At the PBEsol on r²SCAN+rVV10 geometries level, a free-standing (-111) film of 6 cation layers cut from monoclinic (P21/c) ZrO2 (with 2 H2O taken up on each face, doped with 1 Sr for Zr and 1 O vacancy per 44 Å² cell, dopants in the middle layers) (remark: not checked against measurements; sensitive to the arrangement of H) shows a magnitude of the dopant-induced change in the vacuum potential step across the slab of 0.04 eV.

According to LAK ΔSCF on r²SCAN geometries, a Zn atom (with a share of the trapped electrons; neighbours O at 2.01, 2.02 and 2.26 Å; nearest metal Zn at 2.84 Å; 1.58 Å from the defect) at an O vacancy with one H 2.3 Å away (charge -1; as H on metal; the missing O was bonded to 2 In and 2 Zn; the metals nearest to the vacant site are Zn at 1.6 Å, In at 1.8 Å, Zn at 1.9 Å, In at 2.3 Å and Ga at 3.4 Å) in melt-quenched amorphous InGaZnO₄ (quench rate 270 K/ps) (remark: not checked against measurements; a learned potential made the glass; it may ionize in a larger cell; metals trap two of the electrons, and in HSE06 such forms are almost never as stable as charge +1; without the cell's charged background, about 0.2 eV higher per unit of positive charge) has a Zn 2p XPS binding energy shift vs. the mean over Zn atoms in the defect-free film of 0.00 eV.

According to PBEsol, an iron interstitial defect in monoclinic gallium(III) oxide (+3 charge state with 5 unpaired e⁻) has a distance between Fe and its 2 nearest O neighbours of 1.85 angstrom, an interatomic distance r(Fe–O) to the 3rd closest O atom of 1.94 angstrom, a distance between Fe and its 4th closest O neighbour of 2.10 angstrom and a distance from Fe to each of its 5th through 6th closest O neighbors of 2.32 angstrom.

At the r2SCAN level, an extra Co atom in amorphous SiOₓ with x = 1.5 (charge -1, Fermi level at mid-gap, mean over cells' lowest sites) (remark: not checked against measurements; the glass is a bond-switching model) shows a heat of solution relative to bulk Co of 2.43 eV and an insertion energy relative to an isolated Co atom of -2.19 eV.